{"formula": "Al/Cl/Si(100)-(2×1) (single Al adatom, one Cl per dimer atom)", "xc": "r²SCAN+rVV10", "remark": "a lower site between the capping atoms may have been missed; may depend on the cell and k-mesh", "d_min(adatom–Cl) at the lowest-energy adsorption site [Å]": 2.82, "height above the topmost atom of the clean surface at the most stable adsorption site [Å]": -0.96, "Bader charge at the preferred adsorption site [e]": 0.94, "adatom spin moment magnitude (Hirshfeld) at the preferred adsorption site [Bohr magnetons]": 0.00}
{"formula": "a single Cu adatom on Cu(111) with a quarter monolayer of Cl", "xc": "r²SCAN+rVV10", "remark": "the added element's arrangement is assumed", "minimum adatom–Cl distance at the TS of the lowest-barrier hop [Å]": 2.22, "height above the topmost atom of the clean surface at the saddle point of the lowest-barrier hop [Å]": 0.27, "Bader charge at the saddle point for the most favorable hop [e]": 0.64, "magnitude of the Hirshfeld atomic spin population N↑ − N↓ of the adatom at the easiest hop's saddle point [Bohr magnetons]": 0.00}